First-principles data

Q: What does HSEsol+SOC give for BaLa2SnO6 (space group R3) (on the lattice of SrLa2SnO6)?
A: The computed direct band gap is 5.478 eV.

Q: What does LAK give for HfGe (space group P21/m)?
A: The N(E) within ~0.4 eV of E$_F$ is 0.323 states/eV per atom.

Task: estimate the DFT-r2SCAN result for silicon disulfide (space group P4$_2$/mnm, #136).
Answer: computed energy band gap 0.32 eV

Q: What does DFT-PBEsol give for La2PdCuGe2 (space group P-6m2) (on the lattice of La2NiCuGe2)?
A: The ρ$_0$ × λ (∥ c) is 287.7 10⁻¹⁶ Ω m².

Task: estimate the DFT-r2SCAN result for In4P3As (space group Amm2).
Answer: computed energy band gap 0.74 eV

Task: estimate the DFT-HSE06 result for In$_3$Ga$_3$As$_4$P$_2$ (space group P3m1, #156).
Answer: computed energy band gap 0.74 eV

Q: What does DFT-r2SCAN give for LuAu2In2 (space group I4/mmm) (on the lattice of LaAu2In2)?
A: The average nearest-neighbor distance is 2.870 Å and the avg. NN distance at the Lu site (16 neighbors) is 3.593 Å.

Task: estimate the HISS result for Sn3Se4 (space group Pbam) (remark: doubtful: it relaxed to a cell whose proportions differ from the given one's by over 8%).
Answer: lowest optical phonon frequency at Γ (imaginary shown as negative) 27.33 cm⁻¹

Task: estimate the PET-OMat-S (machine-learned potential) result for NaNbO$_2$ (space group R3m, #160).
Answer: bulk modulus 147 GPa

Task: estimate the MS-PBEl result for ZrMoSi2 (space group P21/m).
Answer: N(E) within ~0.2 eV of E$_F$ 0.382 states/eV per atom

Task: estimate the DFT-r2SCAN result for La$_3$YO (space group Pm$\bar{3}$m, #221) (at 2 GPa).
Answer: N(E) within ~0.2 eV of E$_F$ 0.767 states/eV per atom

Q: What does MS-B86bl give for lutetium monosilicide (space group Cmcm, #63)?
A: The average volume per atom is 19.9 Å^3/atom.

Task: estimate the DFT (LDA) result for TiAgZn$_2$ (space group Fm$\bar{3}$m, #225) (on the lattice of ZrAgZn2).
Answer: lowest optical phonon frequency at Γ (imaginary shown as negative) 135.9 cm⁻¹

Q: What does DFT-r2SCAN give for ordered Hf$_{0.2}$Zr$_{0.8}$ (space group Immm, #71) (+2% biaxial strain in the (010) plane)?
A: The average volume per atom is 23.5 Å^3/atom.

Q: What does DFT-PBEsol give for SrNiC (space group P4$_2$/mmc, #131)?
A: The N(E) within ~0.4 eV of E$_F$ is 0.475 states/eV per atom and the highest Gamma-point phonon wavenumber of the calculated cell is 781.8 cm⁻¹.

Q: What does DFT-HSE06 give for Ga4C3 (space group R-3m) (+0.8% biaxial strain in the (0001) plane)?
A: The lattice parameter along the a axis is 3.400 Å, the lattice parameter c is 26.18 Å, the mass density is 5.987 g/cm³, the average nearest-neighbor distance is 2.014 Å, the shortest Ga–X distance (X in the first shell) is 1.978 Å and the longest Ga bond length in the first coordination shell is 2.211 Å.